Computed values

Within DFT-PBEsol, Zn2HgSSe2 [Pm] is found to have a calculated widest band gap in the vicinity of the Fermi level of 0.263 eV and a calculated energy separation between the highest filled and lowest empty states of 0.263 eV.
A neutral S antisite on the Sn site in CZTS (Cu2ZnSnS4) [P-42c] (32 atoms per supercell, pure elements as reference) was studied in DFT (r2SCAN), where its defect formation enthalpy ΔHf equals 3.37 eV.
The (0001) facet of InPd3 [P63/mmc] (9.1-Å-thick slab) was studied in HSE12 (remark: doubtful), where its electronic density of states near the Fermi level (within about 0.2 eV) equals 0.390 states/eV per atom.
A substitutional Si impurity at the Sn site in Ruddlesden-Popper barium orthostannate [I4/mmm] (site fraction 1/5) was studied in SevenNet-l3i5 (machine-learned potential), where its substitution energy E_sub equals -1.82 eV.
Within DFT (LDA), a neutral As-on-Sb antisite (site 5 of 5) in Al6AsSb5 [Cm] (48-atom cell, from the pure elements) (remark: doubtful: it includes the strain energy of another functional's geometry) is found to have a defect formation enthalpy ΔHf of -0.40 eV.
Within optB88-vdW, a substitutional Br impurity at the Te site (site 4 of 4) in Sn4AsTe7 [P-3m1] (site fraction 1/21) (remark: doubtful: it includes the strain energy of another functional's geometry) is found to have a substitution energy E_sub of -1.40 eV.
Within HSE12, the (010) surface of Cd2ZnSe3 [Imm2] (6.3 Å film) is found to have a CBM depth below vacuum of 3.53 eV.
A neutral vacant Ti site in InIr2Ti2 [P4/mbm] (periodic cell with 30 atoms) was studied in optB88-vdW, where its electronic density of states near the Fermi level (within about 0.4 eV) equals 0.719 states/eV per atom.
A substitutional Sn impurity at the Mg site in Ga2Au2MgSr [P-3m1] (site fraction 1/9) was studied in DFT (r2SCAN) (remark: doubtful), where its substitution energy E_sub equals 1.32 eV.
Ni3Cu5Pt6Co2 [C2] was studied in MACE-MPA-0 (machine-learned potential), where its volume equals 13.2 A^3/atom.
Within DFT-PBEsol, the (11-20) surface of MgZr3 [R-3m] (12.7 Å film) is found to have a surface energy σ of 1.59 J/m².
Within DFT-PBEsol, MoVSi4 [Cmme] is found to have a bulk modulus of 202 GPa.
The (010) facet of Tl3AgTe2 [P21/c] (11.1-Å-thick slab) was studied in DFT-PBEsol, where its surface energy σ equals 0.35 J/m².
The (11-20) facet of Al6Cu3Mn [P3m1] (8.2-Å-thick slab) was studied in DFT (r2SCAN), where its electronic density of states near the Fermi level (within about 0.2 eV) equals 0.345 states/eV per atom and its maximum local spin moment equals 3.761 Bohr magnetons.
The (110) facet of IrV9 [C2/m] (7.9-Å-thick slab) was studied in r²SCAN+SOC, where its surface energy σ equals 3.05 J/m².
TiNbCo4Al2 [P-4m2] was studied in DFT (r2SCAN), where its lattice parameter along the a axis equals 3.541 Å and its cell length c equals 8.032 Å.